Simulation summary

* monoclinic CoNbO<sub>4</sub> (C2/m, No. 12), (110) surface, 10.8 Å film: DFT (PBEsol) ionization energy 5.69 eV
* HfSi3O8 (Immm): r2SCAN meta-GGA density 5.993 g/cm³, mean distance to the nearest neighbour 1.803 Å, lattice constant a 5.685 Å, lattice constant b 6.024 Å, lattice constant c 6.322 Å, mean distance from Hf to its 6 nearest neighbours 2.017 Å
* MgSiN2 (P3m1), neutral Si-on-Mg antisite, 36-atom cell: DFT (PBEsol) mean outward shift of the defect site's first shell of neighbours -0.205 Å, largest shift of a host atom 0.278 Å
* monoclinic Ta<sub>4</sub>NbMoC<sub>6</sub> (Cm, No. 8): r2SCAN meta-GGA mean distance from Mo to its 6 nearest neighbours 2.241 Å, mean distance from Nb to its 6 nearest neighbours 2.241 Å